## orthorhombic LaScO3 (001) on tetragonal InGaAs2 (112) [zincblende (110)]
r²SCAN+rVV10 results
work per unit area to separate the interface into two free surfaces: 1.32 J/m²
shortest film–substrate distance: 1.91 Å
interface dipole: -1.71 eV

## tetragonal FePt (001) on tetragonal TiAlN2 (001) [rock salt (100)]
r²SCAN+rVV10 results
work per unit area to separate the interface into two free surfaces: 3.23 J/m²
shortest film–substrate distance: 2.38 Å
work function difference (FePt minus TiAlN2): 3.46 eV